Calculations on interstitial C at the Σ75 (3 -4 0)/(2 -11 10) 52.2° asymmetric grain boundary in CsCl-type RuAl (site ranked 16 of 125 from the most stable by a learned potential, 0.75 solute atoms per nm²) with DFT (PBEsol) (remark: not checked against measurements) yield a solute segregation energy with respect to its preferred site in bulk RuAl (negative = favourable) of -0.48 eV.